transition-state theory on r2SCAN+rVV10 gives the etch step (*Ge)GeCl3 + HF(g) + H2O(g) → *GeH + GeCl3F(g) + H2O(g) (HF breaking the last Ge-Ge back bond, with H2O as the proton's relay) on hydrogen-terminated germanium (111) with one Ge-H bond per top-layer atom (A<sub>cell</sub> = 1.25 nm²) (remark: this method missed its lab check on barriers) a log10 of the rate constant of crossing the barrier in s⁻¹ (from the adsorbed state, 25 °C) of -26.7, a log10 of the rate constant of crossing the barrier in s⁻¹ (from the adsorbed state, 250 °C) of -10.3 and a log10 of the rate constant of crossing the barrier in s⁻¹ (from the adsorbed state, 600 °C) of -1.5.

transition-state theory on r2SCAN+rVV10 predicts that the reaction N2H4(g) → N2H3* + H* (dissociative adsorption; N2H3 goes to the In rest atom and H to the In adatom) at an adatom and the nearest rest atom (bare In and bare In) on clean InN(0001)-2×2 with In adatoms (1.30 nm² cell) (remark: this method missed its lab check on barriers; a structure isn't fully relaxed; its electronic state is in doubt; the surface has already gained unpaired spins) has a log10 of the rate constant of crossing the barrier in s⁻¹ (from the adsorbed state, 400 °C) of 4.4, a log10 of the rate constant of crossing the barrier in s⁻¹ (from the adsorbed state, 550 °C) of 6.1 and a log10 of the rate constant of crossing the barrier in s⁻¹ (from the adsorbed state, 700 °C) of 7.2.

transition-state theory on RPBE//r2SCAN+rVV10 predicts that the etch step (*N)3SiF + HF(g) → (*N)2SiF2 + *NH (HF breaking the Si-N back bond) on a-Si<sub>3</sub>N<sub>4</sub> with 4.3 NH<sub>2</sub>/nm² and 4.3 NH/nm² (at the silicon atom that originally has one 1.61 Å Si-F bond and 1.74, 1.74 and 1.75 Å Si-N bonds, losing the 1.75 Å bond, 1.16 nm² per cell) (remark: r2SCAN+rVV10 missed its lab check on barriers; a proton is already shared or passed in the adsorbed state; its edge-sharing tetrahedra may be unusually reactive; one patch of a glass that a learned potential made; one site of one small amorphous model; the surface is metastable, as it has a lower form) has a log10 of the rate constant of crossing the barrier in s⁻¹ (from the adsorbed state, 25 °C) of -21.6, a log10 of the rate constant of crossing the barrier in s⁻¹ (from the adsorbed state, 250 °C) of -6.7 and a log10 of the rate constant of crossing the barrier in s⁻¹ (from the adsorbed state, 600 °C) of 1.2.

transition-state theory on RPBE//r2SCAN+rVV10 predicts that the reaction O-WCl4* + BH3 → O-WHCl3* + BH2Cl (ligand swap with a co-reactant; following O-H* + WCl5 → O-WCl4* + HCl; the grafted W is bonded to one O and one OH of the surface) on α-cristobalite SiO<sub>2</sub>(101) with 4.9 Q3 silanols (single Si-OH) per nm² (in-plane supercell area 1.63 nm²) (remark: not checked against measurements; a lower path may exist) has a log10 of the rate constant of crossing the barrier in s⁻¹ (from the adsorbed state, 100 °C) of 5.1, a log10 of the rate constant of crossing the barrier in s⁻¹ (from the adsorbed state, 200 °C) of 7.1, a log10 of the rate constant of crossing the barrier in s⁻¹ (from the adsorbed state, 300 °C) of 8.4 and a log10 of the rate constant of crossing the barrier in s⁻¹ (from the adsorbed state, 400 °C) of 9.3.

transition-state theory on HSE06-D3(BJ)//r2SCAN+rVV10 with a ωB97M-V cluster correction predicts that the reaction Si(SiH3)4(g) → Si(SiH3)3* + SiH3* (dissociative adsorption) at the two atoms of one dimer (bare Si and bare Si) on Si(001) 2x1 (rest of the surface covered with H) (A<sub>cell</sub> = 2.36 nm²) (remark: r2SCAN+rVV10 missed its lab check on barriers) has a log10 of the rate constant of crossing the barrier in s⁻¹ (from the adsorbed state, 400 °C) of 6.1, a log10 of the rate constant of crossing the barrier in s⁻¹ (from the adsorbed state, 600 °C) of 7.5, a log10 of the rate constant of crossing the barrier in s⁻¹ (from the adsorbed state, 800 °C) of 8.4 and a log10 of the rate constant of crossing the barrier in s⁻¹ (from the adsorbed state, 1000 °C) of 9.0.

transition-state theory on rev-vdW-DF2//r2SCAN+rVV10 gives the etch step *TaOF + *F → TaOF2(g) (the Ta is an adatom, and takes F from the terrace) on F-covered Ta(110) (3.3 F atoms per nm² on the terrace) (1.23 nm² slab cell) (remark: not checked against measurements; its electronic state is in doubt; the products lie above the transition state) a log10 of the rate constant of crossing the barrier in s⁻¹ (25 °C) of -1.9, a log10 of the rate constant of crossing the barrier in s⁻¹ (250 °C) of 4.4 and a log10 of the rate constant of crossing the barrier in s⁻¹ (600 °C) of 7.8.

transition-state theory on rev-vdW-DF2//r2SCAN+rVV10 gives the reaction O-H* + TiCl4 → O-TiCl3* + HCl (first ligand exchange) on hydroxylated monoclinic HfO<sub>2</sub> (-111) with terminal OH, bridging OH and H<sub>2</sub>O densities of 2.3, 2.3 and 2.3 nm⁻² respectively (A<sub>cell</sub> = 1.31 nm²) (remark: r2SCAN+rVV10 missed its lab check on barriers; a lower path may exist; other bonds change too) a log10 of the rate constant of crossing the barrier in s⁻¹ (from the adsorbed state, 100 °C) of 2.4, a log10 of the rate constant of crossing the barrier in s⁻¹ (from the adsorbed state, 200 °C) of 4.6, a log10 of the rate constant of crossing the barrier in s⁻¹ (from the adsorbed state, 300 °C) of 5.9 and a log10 of the rate constant of crossing the barrier in s⁻¹ (from the adsorbed state, 400 °C) of 6.9.

transition-state theory on HSE06-D3(BJ)//r2SCAN+rVV10 gives the reaction C (second layer) + Si (top layer) → C (top layer) + Si (second layer) (direct exchange between the top two layers; the two bonded atoms swap places directly, with no adatom or vacancy to help) on clean Si(001) 2×1 (in-plane supercell area 2.36 nm²) (remark: not checked against measurements; a bare dimer is flat rather than buckled in some state; a structure isn't fully relaxed; its electronic state is in doubt; the reference surface relaxed to a lower form; this method's largest rise lies between other states) a log10 of the rate constant of crossing the barrier in s⁻¹ (400 °C) of -0.9, a log10 of the rate constant of crossing the barrier in s⁻¹ (600 °C) of 2.4, a log10 of the rate constant of crossing the barrier in s⁻¹ (800 °C) of 4.4 and a log10 of the rate constant of crossing the barrier in s⁻¹ (1000 °C) of 5.8.

transition-state theory on rev-vdW-DF2//r2SCAN+rVV10 predicts that the reaction SiH2Cl* → SiH2* + Cl* (decomposition of an adsorbed fragment; the group's Cl moves to a surface Si atom that is three or more bonds from its site, and its Si atom bonds to a surface Si atom that is two bonds from its site) at the two atoms of one dimer (Ge-SiH2Cl and Ge-Cl) on otherwise clean Si(001)-2×1 (2.36 nm² cell) (remark: r2SCAN+rVV10 missed its lab check on barriers; a state with two lone dangling bonds may have a lower, spin-polarized form; the reference surface relaxed to a lower form) has a log10 of the rate constant of crossing the barrier in s⁻¹ (400 °C) of 8.4, a log10 of the rate constant of crossing the barrier in s⁻¹ (600 °C) of 9.2 and a log10 of the rate constant of crossing the barrier in s⁻¹ (800 °C) of 9.7.

transition-state theory on rev-vdW-DF2//r2SCAN+rVV10 gives the reaction OH* + EtSH → SEt* + H2O (surface group's replacement) on amorphous InGaZnO<sub>4</sub> with 6.9 × 10¹⁴ OH groups/cm² (A<sub>cell</sub> = 1.16 nm²) (remark: not checked against measurements; one patch of a glass that a learned potential made) a log10 of the rate constant of crossing the barrier in s⁻¹ (from the adsorbed state, 400 °C) of 10.8.

transition-state theory on ωB97M-V//r2SCAN+rVV10 gives the reaction O-H* + TiCl4 → O-TiCl3* + HCl (first ligand exchange) on a-Al<sub>2</sub>O<sub>3</sub> surface, OH coverage 7.2 nm⁻² (in-plane supercell area 1.11 nm²) (remark: r2SCAN+rVV10 missed its lab check on barriers; a lower path may exist; one patch of a glass that a learned potential made; other bonds change too) a log10 of the rate constant of crossing the barrier in s⁻¹ (from the adsorbed state, 100 °C) of 3.3, a log10 of the rate constant of crossing the barrier in s⁻¹ (from the adsorbed state, 200 °C) of 5.4, a log10 of the rate constant of crossing the barrier in s⁻¹ (from the adsorbed state, 300 °C) of 6.8 and a log10 of the rate constant of crossing the barrier in s⁻¹ (from the adsorbed state, 400 °C) of 7.8.